At the SOGGA11 level, a neutral C interstitial in Sc2NiIn (P4/mmm) (32-atom cell) shows a density of states within about 0.4 eV of the Fermi level of 0.588 states/eV per atom.
According to PBEsol, the neutral boron interstitial in Au3 La2 Pd2 (C2/m, monoclinic) (28-site supercell) has a density of states within about 0.4 eV of the Fermi level of 0.520 states/eV per atom.
According to TM, a neutral silver-site vacancy (site 2 of 3) in Ag3 Pt2 (P2/m, monoclinic) (30-site supercell) has a density of states within about 0.4 eV of the Fermi level of 0.515 states/eV per atom.
According to r²SCAN+SOC, Hf substituting for Zr in CrB-type ZrAl (Cmcm) (1 in 12) has a density of states within about 0.4 eV of the Fermi level of 0.703 states/eV per atom.
At the HSE06 level, a palladium dopant on a silver site in Ag1 Cu6 Pt1 (P4/mmm, tetragonal) (sublattice concentration 1/4) shows a density of states within about 0.4 eV of the Fermi level of 0.193 states/eV per atom.
According to r²SCAN+D3(BJ), an yttrium dopant on a lanthanum site in Ag1 La1 Mg2 (F4̄3m, cubic) (sublattice concentration 1/8) has a density of states within about 0.4 eV of the Fermi level of 0.568 states/eV per atom.
At the vdW-DF level, a lutetium dopant on a scandium site in C15 ScIr₂ (sublattice concentration 1/8) shows a density of states within about 0.4 eV of the Fermi level of 0.774 states/eV per atom.
According to r²SCAN, a palladium dopant on an iron site in tetrataenite (NiFe) (x_Pd = 6.25%) has a density of states within about 0.4 eV of the Fermi level of 0.587 states/eV per atom, a spin polarisation near the Fermi level of -59.48 %, a net spin moment of the cell of 54.68 μB and a largest spin moment on one atom of 3.118 μB.
According to LDA, a zinc dopant on a platinum site in L12 Fe₃Pt (x_Zn = 11.1%) has a density of states within about 0.4 eV of the Fermi level of 1.526 states/eV per atom, a spin polarisation near the Fermi level of -0.24 %, a net spin moment of the cell of 64.44 μB and a largest spin moment on one atom of 2.319 μB.
At the MS-B86bl level, WRh3 (P63/mmc) shows a density of states within about 0.4 eV of the Fermi level of 0.681 states/eV per atom.
According to r²SCAN+D3(BJ)-ATM, a neutral niobium-site vacancy in N5 Nb2 Ta2 V1 (P6̄m2, hexagonal) (40-site supercell) has a density of states within about 0.4 eV of the Fermi level of 0.209 states/eV per atom.
At the PBEsol level, a rhodium dopant on a titanium site in MoSi2-type Ti₂Pd (sublattice concentration 1/18) shows a density of states within about 0.4 eV of the Fermi level of 0.872 states/eV per atom.